Formula & System & Functional & Remark & Result \\
\hline
HF2⁻-induced splitting of the Si–N bond of the water-solvated silicon nitride cluster Si(NH2)3-NHSiH3 & 3 added explicit waters, c(etchant) = 1 mol/L, along the associative path & LC-ωPBE-D3(BJ)/SMD//B3LYP-D4 & this method missed its lab check; probably overstates the barrier, as another protonated group would leave first; ωB97M-V's Si-N barriers are far below those from measured etch rates & Gibbs energy barrier at 25 °C (largest rise from the reactants or any minimum reached first) 59.6 kJ/mol; log10 of the Eyring rate per bond in s⁻¹ (25 °C, 1 mol/L of etchant) 2.4 \\
hydrolytic cleavage of the indium–arsenic bond of the InAs model compound InCl2(H2O)-AsH2 by H2O in an aqueous medium & hydrolysis in pure water, 3 additional explicit water molecules & ωB97M-V/SMD//B3LYP-D4 & this method missed its lab check; the metal has fewer neighbors than in many solids, so may react far more easily than its film; the metal may hold too few waters; ωB97M-V's barriers on metals are below measured ones & Gibbs energy barrier at 25 °C (largest rise from the reactants or any minimum reached first) 92.2 kJ/mol; log10 of the Eyring rate per bond in s⁻¹ (25 °C, in pure water) -3.4 \\
aqueous cleavage of the Si-N bond of Si(SiH3)(NH2)2-NHSiH3 (a cluster model of silicon-rich nitride) by acid hydrolysis with H3O⁺ & 3 added explicit waters, c(etchant) = 1 mol/L, along the associative path & r2SCAN-D4/SMD//B3LYP-D4 & this method missed its lab check; probably overstates the barrier, as another protonated group would leave first; ωB97M-V's Si-N barriers are far below those from measured etch rates & Gibbs energy barrier at 25 °C (largest rise from the reactants or any minimum reached first, even off the path) 54.4 kJ/mol; log10 of the Eyring rate per bond in s⁻¹ (25 °C, 1 mol/L of etchant) 3.3 \\
aqueous Ge-Sn scission with HF2⁻ as the etching species (GeH2(OH)-SnH3 cluster for GeSn) & 3 more waters included explicitly, 1 mol dm⁻³ etchant, proceeds directly with no adduct & r2SCAN-D4/SMD//B3LYP-D4 & this method missed its lab check & Gibbs energy barrier at 25 °C (largest rise from the reactants or any minimum reached first) 95.5 kJ/mol; log10 of the Eyring rate per bond in s⁻¹ (25 °C, 1 mol/L of etchant) -3.9 \\